DFT results

underdense amorphous InGaZnO₄ of density 4.75 g/cm³, O atom (neighbours Zn at 1.99 Å (which has 3 O), Zn at 2.05 Å (3 O), In at 2.16 Å (5 O), In at 2.17 Å (5 O); 2.8 Å from the defect) at an O vacancy (charge 0; the missing O was bonded to 1 In and 3 Zn; nearest metals Zn at 1.6 Å, In at 1.6 Å, Zn at 2.3 Å, Zn at 3.0 Å and Zn at 3.1 Å) by r2SCAN with half a core hole (remark: such values missed their lab check; a learned potential made the glass; includes a lasting rearrangement of the glass) → shift of the onset of the O K-edge absorption (relative to the same atom without the defect) 0.23 eV, shift of the centroid of the O K-edge absorption (relative to the same atom without the defect) 0.09 eV
pristine Ru(0001), (1-ethyl-1,4-cyclohexadiene)(ethylbenzene)ruthenium adsorbed on a full inhibitor layer of trimethoxy(propyl)silane (bound by Si(nPr)(OMe)3 → SiC6H15O3* + ½ H2; 1.9 per nm²), 1.57 nm² of surface per supercell by r2SCAN+rVV10 (remark: not checked against measurements) → molecular adsorption energy (negative if bound) -0.86 eV
3-hexyne adsorbed on amorphous SiO2 with 4.1 F per nm², associative (non-dissociative) adsorption at 0.69 nm⁻² by r2SCAN+rVV10 (remark: one small patch, and a learned potential made the glass; the surface is metastable, as it has a lower form) → deformation energy of the surface 0.01 eV, deformation energy of the adsorbate 0.00 eV, interaction energy of the deformed adsorbate and surface -0.60 eV, nonlocal dispersion term of the adsorption energy -0.42 eV
bare monoclinic-phase HfO₂ (1̄11) substrate, O atom (in ClMoO2; bonded to Mo, and to Hf of the surface; O-Mo 1.76 Å, O-surface Hf 2.29 Å) of the adsorbed product of the step MoO2Cl2 → MoO2Cl* + Cl*, adsorbate coverage of 0.76 per nm² by r2SCAN on r2SCAN+rVV10 geometries (remark: the product may have lower forms) → Bader charge of O (ground state) -0.98 e, Bader charge of O (with the core hole, counting its charge) -0.65 e, adsorbate's gain of Bader electrons with the core hole (which overstates the charge transfer) 0.38